Task: estimate the r2SCAN meta-GGA result for monoclinic Nb4Ta4Zr3Hf (space group Cm).
Answer: mean Hf–neighbor distance (14 nearest neighbors) 3.108 Å and mean Zr–neighbor distance (14 nearest neighbors) 3.122 Å

Task: estimate the r2SCAN meta-GGA result for triclinic ordered Hf3.5Ti0.5Ru (space group P1).
Answer: mean Hf–neighbor distance (14 nearest neighbors) 3.155 Å